First-principles data

Formula & Symmetry & System & Method & Result & observed \\
\hline
GdPaHf6O16 & No. 1 & - & DFT-r2SCAN & ΔEf -3.8 eV per atom & - \\
KBaMnUO6 & P4/nmm & - & DFT-r2SCAN & density ρ 6.58 g/cc; decomposition energy (negative if stable) 25 meV per atom; E_coh 5.75 eV per atom & - \\
PdZnAl4As4 & No. 82 & - & DFT-r2SCAN & ΔEf -0.4 eV per atom & - \\
La2Mo3O12 & P-421m & (001) surface & DFT-r2SCAN & surface energy per unit area 0.5 J/m^2 & - \\
Zn2BeS3 & No. 36 & element: Be & a learned potential, harmonic, on a structure that the potential relaxed and DFT didn't & minimum optical mode frequency at Γ from a machine-learning force field (MLFF, imaginary modes negative) 84 cm-1; highest zone-centre mode wavenumber from an ML force field neglecting LO/TO splitting 562 cm-1; MLIP-predicted frequency of the softest cell-doubling mode (negative for an unstable mode) 68 cm-1; largest imaginary phonon frequency from a machine-learning potential (given as negative, 0 if none) 0 cm-1; maximum phonon frequency (machine-learning potential) 605 cm-1; first moment of the normalised phonon DOS from a machine-learned potential 280 cm-1 & - \\
(1 0 0) Ni20Zn3B6 surface & No. 225 & spin polarisation off & DFT-r2SCAN & surface energy per unit area 2.5 J/m^2 & - \\
(0001) NiHf(BO3)2 surface & No. 148 & - & DFT-r2SCAN & ionisation energy 5.7 eV & - \\
Na2Ni3O7 & No. 176 & - & r2SCAN+U & cell volume per atom 11 Å^3/atom & - \\
UW9O30 & No. 51 & - & DFT-HSE06 & net spin moment 0.0 μB per atom & - \\
CaSmHf3N5 & R3m & - & DFT-r2SCAN & bulk modulus 209 GPa & - \\
LiMgGeS3 & P-31m & - & r2SCAN+rVV10 & G 34 GPa; Young's modulus (Y) 84 GPa & - \\
Lu2O3 & R-3c & - & DFT-HSE06 & calculated min. direct gap 5.86 eV; calculated Eg (with SOC) 5.83 eV; density ρ 9.63 g/cc; decomposition energy (negative if stable) 47 meV per atom & Lu2O3 (Ia-3): band gap 5.5 eV, density 9.41 g/cm³; Lu2O3 (cubic, Ia-3): band gap 5.8 eV \\
(2 0 1) ScInSiO5 surface & No. 62 & - & DFT-r2SCAN & surface energy per unit area 1.0 J/m^2 & - \\
Na7O2(PO4) & P213 & - & DFT-PBEsol & G 23 GPa; Young's modulus (Y) 60 GPa & - \\
TaV4C5 & No. 87 & - & DFT-r2SCAN & G 211 GPa; Young's modulus (Y) 517 GPa & - \\
Co2OsAl3 & No. 164 & - & r2SCAN, from the Fermi surface & mean free-carrier plasma frequency ωpl 4.28 eV & - \\